Simulation summary

When Ta adatom on a free-standing GaS monolayer containing a single top-layer S vacancy (binding site reached from above the sheet) is calculated with r2SCAN+rVV10 (remark: this method missed its lab check), the out-of-plane position relative to the sheet center plane is 2.74 Å.

We ran r2SCAN+rVV10//rev-vdW-DF2 on the elementary step BCl(ads) + H(ads) → HCl(ads) + B(ads) on W(110) (remark: the same calculation in rev-vdW-DF2 missed its lab check; the path may rise further; only an estimate, as no saddle converged; the top lies below the separated reactants or products) and found that its ETS − EIS, with the reactants adsorbed separately as the initial state is 0.19 eV.

When Ni3Sn [P63/mmc] is calculated with RPBE + Boltzmann transport (remark: the same calculation in r2SCAN missed its lab check), the electron mean free path in the a direction at 295 K, as the ρλ product over the electron-phonon resistivity is 10.6 nm, the electron mean free path λ along c at 295 K, from the ρλ product and the phonon-limited resistivity is 10.1 nm, the current-weighted electron MFP along a at 295 K is 11.6 nm and the current-weighted electron mean free path along the c axis at 295 K is 11.3 nm.

When O-site N in amorphous In-Zn mixed oxide ([In]:[Zn] = 1:1) (O site, original bond lengths 1.95 Å (Zn), 2.05 Å (In), 2.11 Å (In), Fermi energy at the CBM, relative to ½N2 and ½O2) is calculated with DD-PBE0 (remark: a learned potential made the glass; not checked against measurements, and a related check on crystals missed; a single hole may be bound too weakly; one site in one model), the E^f (q = 0) is 4.59 eV.

We ran HSE06 on r2SCAN geometries on an O atom (bonded to 1 Ga and 3 Zn; 2.98 Å from the defect) at an O vacancy (charge 0; the missing O was bonded to 2 Ga and 1 Zn; nearest metals In at 2.1 Å, Zn at 2.1 Å, Ga at 2.2 Å, Ga at 2.9 Å and In at 3.2 Å) in amorphous InGaZnO4 (a-InGaZnO4) (remark: such values missed their lab check; a learned potential made the glass) and found that its ¹⁷O quadrupole coupling constant (C_Q) is -3.72 MHz.

When CH3C(N)NC adsorbed on the Al/Co termination of CoAl(110) is calculated with optB88-vdW//rev-vdW-DF2 (remark: the same calculation in rev-vdW-DF2 missed its lab check; the program warned about an electronic state), the E_f [CH4(g)/NH3(g)/H2(g) reference] is 3.20 eV.

We ran r²SCAN on a Ga atom (bonded to 4 O; 3.22 Å from the defect) at an O vacancy holding one H (charge +1; as H on metal; the missing O was bonded to 1 In, 1 Ga and 2 Zn; nearest metals Ga at 1.8 Å, Zn at 1.9 Å, In at 2.4 Å, Zn at 2.6 Å and Ga at 3.6 Å) in a-In–Ga–Zn–O with cation ratio In:Ga:Zn = 1:3:2 (remark: not checked against measurements; a learned potential made the glass; without the cell's charged background, about 0.2 eV higher per unit of positive charge; with the core hole its sign may differ) and found that its initial-state Ga 1s core-level binding energy shift relative to the Ga average in the defect-free film is -0.04 eV and its initial-state chemical shift of the Ga 1s XPS binding energy from the same atom's defect-free value is -0.13 eV.

When a C atom (in C6H15O3Ti; bonded to H, O and 2 C; one of 2 alike) of the adsorbed product of the step O-Ti(OiPr)3* + H2O → O-Ti(OH)(OiPr)2* + iPrOH (earlier: Ti(OiPr)4 binds at O-H and loses OiPr as iPrOH) on hydroxyl-covered anatase TiO2(001) with a terminal OH density of 4.7 × 10¹⁴ cm⁻² (surface concentration Γ = 0.78 nm⁻²) is calculated with HSE06 ΔSCF on r2SCAN+rVV10 geometries (remark: not checked against measurements; the real surface's full reconstruction is left out; the product may have lower forms), the core-level C 1s binding-energy shift (relative to C bonded to H, O and 2 C in gaseous Ti(OiPr)4) is -0.32 eV.

When Pt replacing Si (Pt_Si) in β-silicon nitride [P63/m] (charge -3, spin 1/2, about C1 symmetry, nucleus: N with 3 Si at 1.72 to 1.77 Å, 3.13 Å from the atom with the most spin) is calculated with r2SCAN on HSE06 geometries, the ¹⁴N nuclear quadrupole coupling constant is -2.21 MHz and the net unpaired spin inside the atomic Voronoi polyhedron is 0.041 electrons.

We ran transition-state theory on rev-vdW-DF2//r2SCAN+rVV10 on the etch step (*Ge)(*GeH)(*Si)Si(OH) + HCl(g) → (*Ge)(*GeH)SiCl(OH) + *SiH (HCl breaking the Si-Si back bond) on Si0.5Ge0.5(100) with coadsorbed OH (on every dimer Si) and H (on every dimer Ge) in an alternating-side pattern along the row (silicon atom with starting bonds of 1.66 Å to oxygen, 2.36 Å to silicon and 2.40 and 2.47 Å to germanium, losing the 2.36 Å bond, 1.22 nm² simulation cell) (remark: r2SCAN+rVV10 missed its lab check on barriers; a lower path may exist; one random arrangement of the alloy) and found that its log₁₀ of the barrier-crossing rate (s⁻¹ per free site) from the gas phase at 25 °C and 1 Torr is -11.4, its log₁₀ of the barrier-crossing rate (s⁻¹ per free site) from the gas phase at 250 °C and 1 Torr is -5.6, its log₁₀ of the barrier-crossing rate (s⁻¹ per free site) from the gas phase at 600 °C and 1 Torr is -2.3, its base-10 logarithm of the first-order rate constant in s⁻¹ for reaction of the adsorbed reactant at 25 °C is -8.6, its base-10 logarithm of the first-order rate constant in s⁻¹ for reaction of the adsorbed reactant at 250 °C is 0.4 and its base-10 logarithm of the first-order rate constant in s⁻¹ for reaction of the adsorbed reactant at 600 °C is 5.3.

We ran r2SCAN with HSE06 band edges on O at an interstitial site (O_i) in aluminum nitride (μi = μi(pure element) for every species) (remark: a lower state may be missing; not checked against measurements) and found that its defect formation energy E^f for a mid-gap Fermi level is 1.42 eV and its equilibrium charge state for a mid-gap Fermi level is 0.00 e.

We ran r2SCAN+rVV10//rev-vdW-DF2 on an adlayer of CO on Ni/Si-terminated NiSi(010) (axes b < a < c) (1.16 nm² cell) (remark: not checked against measurements) and found that its mean energy of adsorption per adsorbed species at 12.1 nm⁻² (more negative = stronger binding, zero = unbound) is -1.06 eV and its mean energy of adsorption per adsorbed species at 13.9 nm⁻² (more negative = stronger binding, zero = unbound) is -0.93 eV.

We ran vdW-DF2 on MeCHO adsorbed on bare Co(0001) (molecular adsorption, coverage 1.19 nm⁻²) (remark: the same calculation in r2SCAN+rVV10 missed its lab check) and found that its adsorption energy (negative if bound) is -0.38 eV.

We ran binary-encounter-Bethe (BEB) theory on Hartree-Fock orbitals with an ωB97M-V threshold on gaseous SiH2(NHtBu) (name: (tert-butylamido)dihydridosilicon) (remark: not checked against measurements) and found that its total electron ionization cross section at 50 eV is 15.8 Å², its total electron ionization cross section at 70 eV is 16.7 Å², its total electron ionization cross section at 100 eV is 16.1 Å², its total electron ionization cross section at 200 eV is 12.6 Å², its total electron ionization cross section at 500 eV is 7.31 Å² and its total electron ionization cross section at 1000 eV is 4.41 Å².

When Ir(Me-amd)(CO) adsorbed on Al/Ir-terminated IrAl(110) (Me-amd: N,N'-dimethylacetamidinate) is calculated with rev-vdW-DF2, the Ir–C bond length in the adsorbate is 1.85 Å and the C–O bond length in the adsorbate is 1.17 Å.

When an O atom (bonded to 3 In at 2.00 to 2.16 Å) (the higher in coupling of 2 such) in a-In–Ga–Zn–O with cation ratio In:Ga:Zn = 3:2:1 (quenched, defect-free, sample ID 1) is calculated with HSE06 on r2SCAN geometries (remark: such values missed their lab check; a learned potential made the glass), the ¹⁷O quadrupole coupling constant (C_Q) is 5.56 MHz.